Calculated properties

the reaction in water of the OH⁻ anion with the silicon nitride model compound Si(NH2)2(OH)-NH2 to break the Si–N bond (explicit solvation by 3 further H2O, 1 mol dm⁻³ etchant, by an associative mechanism) was studied in B3LYP-D4/C-PCM (remark: this method missed its lab check; ωB97M-V's Si-N barriers are far below those from measured etch rates), where its ΔG(lower → upper point) at T = 25 °C using the barrier-determining pair from ωB97M-V equals 74.1 kJ/mol.
the oxidation of Ge(GeH3)2(OH)–SiH3 (SiGe model cluster) at the Ge–Si bond by CH3COOOH(aq) (extra explicit H2O: 3, etchant: 1 mol/L, reaction type: multistep oxidation) was studied in B3LYP-D4/C-PCM (remark: this method missed its lab check; the vibrations don't confirm a saddle; ωB97M-V's barriers for Ge and SiGe are far above those from measured etch rates), where its ΔG(lower → upper point) at T = 25 °C using the barrier-determining pair from ωB97M-V equals 64.0 kJ/mol.
the aqueous cleavage of the Si-Si bond of Si(OH)-Si across the dimer of a nine-atom cage cut from Si(100) and capped with H (a cluster model of silicon) by water (neat H₂O, direct path not via an adduct, 3 added explicit H₂O) was studied in B3LYP-D4/C-PCM (remark: this method missed its lab check; a lower path may exist), where its ΔG(lower → upper point) at T = 25 °C using the barrier-determining pair from ωB97M-V equals 88.0 kJ/mol.
Within B3LYP-D4/C-PCM, Si-H bond oxidation by aqueous peracetic acid (Si cluster model Si(SiH3)2F-H) (extra explicit H2O: 3, etchant: 1 mol/L, reaction type: multistep oxidation) (remark: this method missed its lab check) is found to have a ΔG(lower → upper point) at T = 25 °C using the barrier-determining pair from ωB97M-V of 76.7 kJ/mol.
Si–O bond scission in aqueous SiF3-OSi(OH)2F, a molecular model of SiO2, by H2O with the aid of H3PO4 (explicit solvation by 3 further H2O, 1 mol dm⁻³ etchant, by an associative mechanism) was studied in B3LYP-D4/C-PCM (remark: this method missed its lab check; rough, as its top isn't a saddle), where its ΔG(lower → upper point) at T = 25 °C using the barrier-determining pair from ωB97M-V equals 14.1 kJ/mol.
Within B3LYP-D4/C-PCM, the reaction SiF3-OSi(CH3)3 + HF2⁻ (aqueous Si–O cleavage, cluster model for silylated oxides or low-k films) (explicit solvation by 3 further H2O, 1 mol dm⁻³ etchant, by an associative mechanism) (remark: this method missed its lab check; rough, as its top isn't a saddle) is found to have a ΔG(lower → upper point) at T = 25 °C using the barrier-determining pair from ωB97M-V of 33.1 kJ/mol.
the aqueous cleavage of the Si-C bond of Si(OH)3-CH2SiH3 (a cluster model of SiC or SiCO) by HF with H3O⁺ (3 further explicit waters, etchant at 1 mol/L, its parts already together, dissociative path) was studied in B3LYP-D4/C-PCM (remark: this method missed its lab check), where its ΔG(lower → upper point) at T = 25 °C using the barrier-determining pair from ωB97M-V equals 149.3 kJ/mol.
Within B3LYP-D4/C-PCM, Si-O bond breaking by acid hydrolysis (H3O⁺, aqueous) in the Si(OH)3-OSi(OH)3 cluster model of SiO2 (explicit solvation by 2 further H2O, 1 mol dm⁻³ etchant, by an associative mechanism) (remark: this method missed its lab check; probably too high, as the hydronium must stay beside the bond) is found to have a ΔG(lower → upper point) at T = 25 °C using the barrier-determining pair from ωB97M-V of 89.7 kJ/mol.
Within B3LYP-D4/C-PCM, aqueous-phase H2O2 oxidation of the Si-H bond in Si(OH)2F-H (extra explicit H2O: 3, etchant: 1 mol/L, reaction type: multistep oxidation) (remark: this method missed its lab check) is found to have a ΔG(lower → upper point) at T = 25 °C using the barrier-determining pair from ωB97M-V of 87.8 kJ/mol.
the aqueous oxidation of the Si-Si bond of Si(SiH3)(PH2)(OH)-SiH3 (a cluster model of silicon with phosphorus) by HO2⁻ (extra explicit H2O: 3, etchant: 1 mol/L, reaction type: multistep oxidation) was studied in B3LYP-D4/C-PCM (remark: this method missed its lab check), where its ΔG(lower → upper point) at T = 25 °C using the barrier-determining pair from ωB97M-V equals 44.8 kJ/mol.
Within B3LYP-D4/C-PCM, the combined attack of HF and H3O⁺ on a Si(OH)F2-OSiH3 cluster representing SiO2 with Si–O bond rupture in aqueous medium (associative route in 1 M pre-associated etchant with 3 extra explicit solvent waters) (remark: this method missed its lab check) is found to have a ΔG(lower → upper point) at T = 25 °C using the barrier-determining pair from ωB97M-V of 49.9 kJ/mol.
the aqueous cleavage of the Si-H bond of SiHF2-H by water (3 further explicit waters, in pure water, associative path) was studied in B3LYP-D4/C-PCM (remark: this method missed its lab check), where its ΔG(lower → upper point) at T = 25 °C using the barrier-determining pair from ωB97M-V equals 69.7 kJ/mol.